Computed values

With DFT (PBEsol), we obtain for Mg2Zn2S3Te [R3m] (+0.75% biaxial strain in the (0001) plane) a minimum optical phonon frequency ω_min at the Γ point (imaginary modes negative) of 29.53 cm-1. Calculations on ScPtPd2 [P4/mmm] (at 10 GPa) with MACE-MPA-0 (machine-learned potential) yield a minimum optical phonon frequency ω_min at the Γ point (imaginary modes negative) of 126.4 cm-1. With HSE06 hybrid DFT, we obtain for tetragonal Mg-Pt-Pd compound MgPtPd2 [P4/mmm, no. 123] (-2% equibiaxial strain in (001)) a minimum optical phonon frequency ω_min at the Γ point (imaginary modes negative) of 126.5 cm-1. With r2SCAN meta-GGA, we obtain for tetragonal CaPtSiGe2 [I4mm, no. 107] (-1.2% equibiaxial strain in (110)) a minimum optical phonon frequency ω_min at the Γ point (imaginary modes negative) of 103.4 cm-1. Calculations on rhombohedral copper molybdenum fluoride CuMoF6 [R-3, no. 148] with r2SCAN meta-GGA yield a minimum optical phonon frequency ω_min at the Γ point (imaginary modes negative) of -423.1 cm-1. Calculations on hexagonal scandium rhodium boride ScRh3B2 [P6/mmm, no. 191] with DFT (PBEsol) yield a minimum optical phonon frequency ω_min at the Γ point (imaginary modes negative) of -38.20 cm-1. Calculations on hexagonal strontium gold antimonide SrAuSb [P-6m2, no. 187] with PET-MAD-S 1.6 (machine-learned potential) yield a minimum optical phonon frequency ω_min at the Γ point (imaginary modes negative) of 36.06 cm-1. With PET-OMat-S (machine-learned potential), we obtain for Co3Ag2Cu3 [P3m1] a minimum optical phonon frequency ω_min at the Γ point (imaginary modes negative) of 31.78 cm-1. Calculations on chalcopyrite CdSnP2 [I-42d, no. 122] with r2SCAN meta-GGA yield a minimum optical phonon frequency ω_min at the Γ point (imaginary modes negative) of 59.72 cm-1. With DFT (PBEsol), we obtain for TiNb5 [C2/m] a minimum optical phonon frequency ω_min at the Γ point (imaginary modes negative) of 111.2 cm-1. Calculations on monoclinic Bi2Se2IBr [Pm, no. 6] (+1.6% [001] uniaxial strain) with r²SCAN+D3(BJ) yield a minimum optical phonon frequency ω_min at the Γ point (imaginary modes negative) of 38.00 cm-1. Calculations on CoSn-type NiIn with PET-OMat-S (machine-learned potential) yield a minimum optical phonon frequency ω_min at the Γ point (imaginary modes negative) of 72.45 cm-1. Calculations on hexagonal Ti6SeO5 [P-62m, no. 189] (-2% equibiaxial strain in (10-10)) with DFT (PBEsol) yield a minimum optical phonon frequency ω_min at the Γ point (imaginary modes negative) of 178.6 cm-1. With N12, we obtain for L10 AuCu [P4/mmm, no. 123] (-1.6% [001] uniaxial strain) a minimum optical phonon frequency ω_min at the Γ point (imaginary modes negative) of 163.5 cm-1. With r2SCAN meta-GGA, we obtain for RaInO6I [P312] a minimum optical phonon frequency ω_min at the Γ point (imaginary modes negative) of 78.09 cm-1, an average high-frequency dielectric constant of 3.194 and a long-wavelength index of refraction (isotropic average) of 1.787. In the lab, unstrained BN (h-BN, P63/mmc) shows a thermal conductivity of 602 W/(m K) (in the basal plane, 298 K, trilayer, uncertainty 247). In the lab, unstrained BN (hexagonal, P63/mmc) shows a thermal conductivity of 60 W/(m K) (ceramic) and a thermal conductivity of 1.7 W/(m K) (polycrystal, along c, 298 K, pyrolytic BN, textured). With rVV10, we obtain for h-BN (+0.75% [1-100] uniaxial strain) a minimum optical phonon frequency ω_min at the Γ point (imaginary modes negative) of 46.48 cm-1, an average κL at 300 K of 260.9 W/m·K, a lattice contribution to the thermal conductivity normal to the c axis at 300 K of 387.7 W/m·K, a c-axis phonon thermal conductivity κph at T = 300 K of 7.163 W/m·K and a lattice thermal conductivity (κxx + κyy + κzz)/3 at 300 K with one isotope per element of 311.2 W/m·K. With HSE06 hybrid DFT, we obtain for C15 NbCr2 (under biaxial strain of +1.5% in the (001) plane, other dimensions fixed) a minimum optical phonon frequency ω_min at the Γ point (imaginary modes negative) of 187.6 cm-1. Calculations on rhombohedral cesium lithium rhodium chloride CsLi2RhCl6 [R-3, no. 148] with r2SCAN meta-GGA yield a minimum optical phonon frequency ω_min at the Γ point (imaginary modes negative) of 37.19 cm-1, an average high-frequency dielectric constant of 2.856, a long-wavelength index of refraction (isotropic average) of 1.690 and a birefringence Δn (ne − no) of -0.143. With HSE06 hybrid DFT, we obtain for cubic Ba2InPO6 [Fm-3m, no. 225] a minimum optical phonon frequency ω_min at the Γ point (imaginary modes negative) of 142.5 cm-1. With rVV10, we obtain for orthorhombic zinc bismuth chloride ZnBiCl [Cmcm, no. 63] a minimum optical phonon frequency ω_min at the Γ point (imaginary modes negative) of 12.49 cm-1. With r2SCAN meta-GGA, we obtain for monoclinic GeSiCSn [Cc, no. 9] (under an applied pressure of 5 GPa) a minimum optical phonon frequency ω_min at the Γ point (imaginary modes negative) of 100.9 cm-1. Calculations on orthorhombic B4P2AsSb [Amm2, no. 38] (under an applied pressure of 2.5 GPa) with DFT (PBEsol) yield a minimum optical phonon frequency ω_min at the Γ point (imaginary modes negative) of 110.4 cm-1, an average κL at 300 K of 210.2 W/m·K and a lattice thermal conductivity (κxx + κyy + κzz)/3 at 300 K with one isotope per element of 247.8 W/m·K. With DFT (PBEsol), we obtain for orthorhombic potassium copper sulfide KCuS [Pnma, no. 62] a minimum optical phonon frequency ω_min at the Γ point (imaginary modes negative) of 24.96 cm-1. Calculations on tetragonal Ti-Ag-In compound TiAg2In [P4mm, no. 99] with DFT (PBEsol) yield a minimum optical phonon frequency ω_min at the Γ point (imaginary modes negative) of 84.51 cm-1, an ab-plane electron-phonon resistivity at 300 K of 22.88 micro-ohm cm, a phonon resistivity ρph parallel to c at T = 300 K of 27.50 micro-ohm cm, a total EPC strength λ of 0.420 and an electron mean free path at 300 K of 5.943 nm.